Computed values

DFT-PBEsol gives InAl3Sb2P2 (P3m1) (+1% uniaxial strain parallel to [1-100]) a softest optical mode frequency at q = 0 (negative if unstable) of 38.21 cm-1.

PET-OMAD-S (machine-learned potential) gives ZrSnTe4 (I-4) a softest optical mode frequency at q = 0 (negative if unstable) of 33.91 cm-1.

DFT-PBEsol gives CrCuTe4 (P2/m) (with the lattice vectors of CrAuTe4) a softest optical mode frequency at q = 0 (negative if unstable) of 50.53 cm-1.

DFT-PBEsol gives BaPt2Cu4 (I4/mmm) a softest optical mode frequency at q = 0 (negative if unstable) of 62.97 cm-1, a basal-plane resistivity due to electron-phonon scattering at 300 K of 17.60 μΩ·cm, a phonon-limited resistivity along the c axis at 300 K of 48.98 μΩ·cm, a λ_e-ph of 0.273 and a mean free path of electrons at 300 K of 8.662 nm.